Compound & Symmetry & System & Functional & HSE06 hydrogen interstitial migration energy for three-dimensional diffusion [eV] \\
\hline
Ba3In2O6 & No. 139 & ion: H, by: interstitial, directions: 3 & a search for hops corrected in HSE06 (with a learned potential, which alone relaxed some or all structures) & 0.776 \\